formula	space group	case	functional	remark	result
LaRh2SiP	I4mm	-	DFT (r2SCAN)	-	calculated density 7.891 g/cm3; average nearest-neighbor distance 2.558 Å; average distance between Rh and its 4 nearest neighbours 2.428 Å
Ge6SSe3Te2	P3m1	Bi replacing Te (site 2 of 2), 1 in 6	DFT-PBEsol	doubtful: it relaxed to a cell whose proportions differ from the given one's by over 8%	calculated widest DOS gap near the Fermi level EF 0.233 eV; calculated HOMO-LUMO energy gap ΔEHL 0.000 eV
AgBaSF	P4/nmm	As replacing S, 1 in 8	hybrid DFT (HSE06)	doubtful	total magnetic moment per cell 1 μB
Zn2SiF8	C2/m	(010) surface plane, 9.7 Å film	r²SCAN+D3(BJ)	-	calculated band gap Eg 4.58 eV
Zr2PtGeSi	C2/m	-	DFT (LDA)	-	calculated band gap Eg 0.00 eV
Al2Ru3Ta	P4/mmm	(110) surface plane, 6.5 Å film	mBEEF	-	vacuum work function 4.82 eV
Al3V2	P4/m	(110) surface plane, 8.5 Å film	DFT-PBEsol	-	surface energy per unit area 2.33 J/m²
SrGe2O5	P-1	Sb replacing Ge (site 1 of 3), 1 in 8	DFT (r2SCAN)	-	a-axis length 5.671 Å; lattice parameter b 5.680 Å; c-axis length 7.065 Å; doped-site bond distance d_avg, averaged over the 6 nearest neighbours 2.082 Å; volumetric strain based on volume per atom 4.529 %
Cu2AgNi	I4/mmm	(100) surface plane, 5.6 Å film	hybrid DFT (HSE06)	doubtful	electronic DOS in a window of about ±0.2 eV centered on the Fermi energy 0.257 states/eV per atom
Hg2CdMgSe4	P3m1	neutral O in an interstitial position, 32-atom cell	sX-LDA	-	calculated widest DOS gap near the Fermi level EF 0.698 eV; calculated HOMO-LUMO energy gap ΔEHL 0.698 eV
Sn2CuPdLa	P4/nmm	(100) surface plane, 6.7 Å film	hybrid DFT (HSE06)	-	vacuum work function 3.97 eV
AgNa4I5	R-3m	-	r²SCAN+rVV10	-	calculated min. direct gap 3.291 eV